First-principles data

Crystal, System, Theory, Remark, Result
reaction MoO2(acac)2* → MoO(acac)2* + O* on Mo(110) precovered with 9.1 CO per nm², "1.75 nm² cell, acac: acetylacetonate", harmonic transition-state theory on r²SCAN+rVV10//rev-vdW-DF2, "the same calculation in rev-vdW-DF2 missed its lab check on clean surfaces' barriers; the barrier may be too high, as the path starts above the reactants' lowest state; may be too fast, as any rise to the separated fragments isn't counted", "log10 of the forward rate coefficient in s⁻¹ at 200 °C 4.5; log10 of the forward rate coefficient in s⁻¹ at 300 °C 5.8; log10 of the forward rate coefficient in s⁻¹ at 400 °C 6.7; log10(reaction probability per collision from the gas) at 300 °C, site blocking by the layer ignored 0.0"
clean (0001) surface of ruthenium, "band of the antisymmetric deformation of CH3 bonded to N (the lower in wavenumber of 2 such; 2 modes per cell) at the reacting site before the step NMe2* → NMe* + CH3* (earlier: NMe2 is adsorbed alone), in-plane cell area of 1.0 nm²", DFT-PBEsol, not checked against measurements, "integrated IR absorption intensity per cell, polarised along the surface normal 0.0 km/mol"
monoclinic zirconium oxide, "complex of N replacing O and Sr replacing Zr, +3 charge state, on the oxygen site with 3 zirconium neighbors between 2.05 and 2.16 Å", DFT (r2SCAN), such values missed their lab check, O 1s binding energy shift relative to defect-free bulk in the initial-state approximation (single atom 5.5 Å from the defect centre) 0.73 eV; O 1s binding energy shift relative to defect-free bulk in the initial-state approximation (single atom 5.6 Å from the defect centre) 0.95 eV
the aqueous cleavage of the Sn-O bond of Sn(CH3)(OH)2-OSn(OH)2CH3 (a cluster model of a tin-oxo resist) by two HF, "3 further explicit waters, etchant at 1 mol/L, its parts already together, a path on which the metal first binds the new group", B3LYP-D4/C-PCM, "this method missed its lab check; the metal has fewer neighbors than in many solids, so may react far more easily than its film; the metal may hold too few waters; ωB97M-V's barriers on metals are below measured ones; forms with a further bridge, which can be much lower, were left out", Gibbs free energy increase at 25 °C between the two points that define the ωB97M-V barrier 32.3 kJ mol⁻¹
"aqueous reaction Zn(OH)(H2O)2-OZn(OH)(H2O)2 + HF (Zn-O scission, cluster model of In, Ga, Zn or Sn oxide, e.g. IGZO, ITO)", "3 additional explicit water molecules, 1 M etchant, alternative to the lowest pathway found, incoming group binds to the metal first", r²SCAN-D4/SMD//B3LYP-D4, "this method missed its lab check; the metal has fewer neighbors than in many solids, so may react far more easily than its film; the metal may hold too few waters; ωB97M-V's barriers on metals are below measured ones; forms with a further bridge, which can be much lower, were left out", activation free energy at 25 °C (largest rise from the reactants or any earlier minimum) 22.3 kJ mol⁻¹
"Zn2SnO4 (P4122), with 12.5% of Zn replaced by Sb (3.1 × 10^21 cm^-3)", "neutral dopants periodically arranged on sites of symmetry 2 with 4-fold oxygen coordination, undoped lattice constants from r2SCAN, SOC omitted", DFT (r2SCAN), not checked against measurements; its carriers are neither clearly free nor bound, shift on doping of the fourth-lowest level into which the valence band edge splits 0.027 eV; spectral weight of the fourth-lowest level into which the valence band edge splits 43 %
"P21/c Hf0.5Zr0.5O2 co-doped with 6.25% Al and 3.12% Ti on the cation sublattice, charge-compensated by vacancies on 1.56% of O sites", "0 GPa, Zr15Hf14Al2TiO63 quasirandom supercell, single configuration", hybrid DFT (HSE06), not checked against measurements, "pseudocubic lattice parameter, shortest axis 5.121 Å; bpc (apc ≤ bpc ≤ cpc) 5.134 Å; longest pseudocubic lattice parameter 5.317 Å"
the reaction SiH2I2* → SiH2I* + I* on Co/Si-terminated CoSi(100) precovered with 5.1 I per nm², 1.17 nm² cell, rev-vdW-DF2, "this method missed its lab check on clean surfaces' barriers; the layer rearranges into a higher form than its reference, and a lower one may exist; the search may have missed a lower arrangement of the layer; only an estimate, as no saddle converged; it binds differently on the clean surface", "change in apparent activation energy relative to the clean surface, both measured from the gas phase 3.23 eV"
clean (111) surface of copper, "surface Cu atom (bonded to 9 Cu, and to 2 C of the adsorbate; 0.1 Å above the adsorbate-free surface's top heavy atom; one of 2 alike) beside intact adsorbed C2H2, coverage = 1.14/nm2", r²SCAN ΔSCF on r²SCAN+rVV10 geometries, -, BE(Cu 2p3/2) relative to the Fermi edge with single-line experimental calibration 932.84 eV; ΔEB(Cu 2p3/2) relative to the substrate line 0.03 eV; Cu 2p3/2 BE shift from the substrate line (initial-state part only) 0.19 eV; final-state (screening) contribution to the Cu 2p3/2 binding energy shift from the substrate line -0.16 eV
amorphous oxide with a metal composition of In:Ga:Zn = 5:1:6, "Zn atom (bonded to 5 O; 2.74 Å from the defect) at an O vacancy holding two H (charge +2; as one H on metal and a hydroxyl; the missing O was bonded to 1 In and 2 Zn; nearest metals Zn at 1.9 Å, Zn at 2.0 Å, In at 2.2 Å, Zn at 2.7 Å and Zn at 3.1 Å)", DFT (r2SCAN), "not checked against measurements; a learned potential made the glass; without the cell's charged background, about 0.2 eV higher per unit of positive charge; with the core hole its sign may differ", initial-state chemical shift of the Zn 1s binding energy from its mean in the defect-free film 0.00 eV; change in the atom's initial-state Zn 1s binding energy on introducing the defect -0.09 eV
gas-phase ligand exchange Mo((CH3)3CN)2(N(CH3)2)2 + AlH(CH3)2 → MoH((CH3)3CN)2(N(CH3)2) + Al(N(CH3)2)(CH3)2, -, ωB97X-D3(BJ), -, "length of the reacting Mo–N bond in the first reactant 1.96 Å; Mo-N Mayer BO (reacting bond, reactant 1) 0.81; q(Mo) (Hirshfeld, reactant 1) 0.76 e; internuclear distance of the reacting Al–H bond in the second reactant 1.59 Å; Al–H Mayer bond order in the second reactant (reacting bond) 0.94; Hirshfeld charge at the Al center of the second reactant 0.55 e"
the reaction SiH2Cl2* → SiHCl2* + H* on Ni-terminated δ-Ni2Si(100) (axes b < a < c) precovered with 22.9 Ni per nm², 1.05 nm² cell, r²SCAN+rVV10//rev-vdW-DF2, not checked against measurements; may include the slab's own magnetism; an adsorbed state may be short-lived; it may split as it lands, reaction energy for separately adsorbed reactants and products -2.17 eV